Simulation summary

Ti6PdGe (space group Pm-3) / derived from our DFT code (r2SCAN) and from the RPA on formation and cohesion (on r2SCAN's orbitals) / excess of the RPA's formation energy over the functional's 0.032 eV per atom
zinc-blende CdS (space group F-43m) / derived from ABINIT (r2SCAN) and from the RPA on formation and cohesion (on r2SCAN's orbitals) / excess of the RPA's formation energy over the functional's 0.03 eV per atom
Ti2NbC (space group C2/m) / derived from our DFT code (r2SCAN) and from the RPA on formation and cohesion (on r2SCAN's orbitals) / excess of the RPA's formation energy over the functional's 0.045 eV per atom
MgRh2Ge (space group Fm-3m) / derived from our DFT code (r2SCAN) and from the RPA on formation and cohesion (on r2SCAN's orbitals) / excess of the RPA's formation energy over the functional's 0.019 eV per atom
Ti2ZnN (space group P63/mmc) / derived from our DFT code (r2SCAN) and from the RPA on formation and cohesion (on r2SCAN's orbitals) / excess of the RPA's formation energy over the functional's 0.108 eV per atom
KLaTe2 (space group R-3m) / derived from our DFT code (r2SCAN) and from the RPA on formation and cohesion (on r2SCAN's orbitals) / excess of the RPA's formation energy over the functional's 0.117 eV per atom
Sr3Cu2Sc2O5S2 (space group I4/mmm) / derived from our DFT code (r2SCAN) and from the RPA on formation and cohesion (on r2SCAN's orbitals) / excess of the RPA's formation energy over the functional's -0.04 eV per atom
TlFe(BO3)2 (space group R-3) / derived from our DFT code (r2SCAN) and from the RPA on formation and cohesion (on r2SCAN's orbitals) / excess of the RPA's formation energy over the functional's -0.016 eV per atom
FeAlO3 (space group R3c) / derived from our DFT code (r2SCAN) and from the RPA on formation and cohesion (on r2SCAN's orbitals) / excess of the RPA's formation energy over the functional's -0.051 eV per atom
Y2Ir2Ge (space group C2/c) / derived from our DFT code (r2SCAN) and from the RPA on formation and cohesion (on r2SCAN's orbitals) / excess of the RPA's formation energy over the functional's 0.01 eV per atom
BaMg2S3 (space group Immm) / derived from ABINIT (r2SCAN) and from the RPA on formation and cohesion (on r2SCAN's orbitals) / excess of the RPA's formation energy over the functional's -0.05 eV per atom
defect chalcopyrite mercury gallium sulfide (space group I-4) / derived from our DFT code (r2SCAN) and from the RPA on formation and cohesion (on r2SCAN's orbitals) / excess of the RPA's formation energy over the functional's -0.02 eV per atom